First-principles data

r2SCAN+rVV10 run on Rh₈Sn₁₃Te₁₂ (R3̄) finished: volume = 25.0 Å³/atom
DFT-r2SCAN run on SrPdZn (P6₃/mmc) finished: volume = 23.9 Å³/atom
DFT-PBE run on BaCu₂ (Fd3̄m) finished: volume = 21.7 Å³/atom
r2SCAN+rVV10 run on KLiS (P4/nmm) finished: volume = 21.1 Å³/atom